Simulation summary

t-phase Hf0.5Zr0.5O2 (space group P42/nmc) with 6.25 cation% Al and 3.12 cation% W, fully relaxed, single Zr15Hf14Al2WO64 SQS / DFT-r2SCAN (remark: the same calculation in r2SCAN+rVV10 missed its lab check; the tetragonal cell is distorted, and is tetragonal only on average) / energy relative to the polar Pca21 phase: 2.7 meV per formula unit
O vacancy in the vicinity of the a-SiO2/a-Hf0.5Zr0.5O2 interface, 1.2 Å into the a-Hf0.5Zr0.5O2 from interface 1 / DFT-r2SCAN (remark: one site in one model; shallow levels aren't counted; a nearby site is lower; a lower state of another sort isn't counted; a lower structure may be missing) / stable charge with the Fermi level at the VBM of amorphous Hf0.5Zr0.5O2: 2 e / stable charge with the Fermi level at the CBM of amorphous Hf0.5Zr0.5O2: 0.00 e
reaction Ni(iPr-dad)2* → Ni(iPr-dad)* + iPr-dad* on Ni/Si-terminated NiSi(111) precovered with 2.6 H per nm², 1.54 nm² cell, iPr-dad: 1,4-diisopropyl-1,4-diazabutadiene / harmonic transition-state theory on r2SCAN+rVV10//rev-vdW-DF2 (remark: the same calculation in rev-vdW-DF2 missed its lab check on clean surfaces' barriers; the layer rearranges into a higher form than its reference, and a lower one may exist; DFT didn't follow the whole path; the saddle is mainly another motion than the bond's breaking; may be too fast, as any rise to the separated fragments isn't counted) / log10 of the forward rate constant in s⁻¹ (200 °C): 3.2 / log10 of the forward rate constant in s⁻¹ (300 °C): 4.7 / log10 of the forward rate constant in s⁻¹ (400 °C): 5.8
aqueous conversion of [Ba(C2H7O7P2)(H2O)6]⁺ (dodecahedral, singlet, ligand bound by 2 phosphoryl O, protonated at alcohol O and phosphoryl O ×3) to [Ba(C2H7O7P2)(H2O)5]⁺ (dodecahedral, singlet, ligand bound by 1 alcohol OH and 2 phosphoryl O, protonated at coordinated alcohol O and phosphoryl O ×3), balanced by liquid water; ligand, in any protonation state: 1-hydroxyethane-1,1-diphosphonate / ωB97M-V/SMD//B3LYP-D4 with no outer waters (remark: not checked against measurements) / standard Gibbs energy change at 25 °C: 2.2 kJ/mol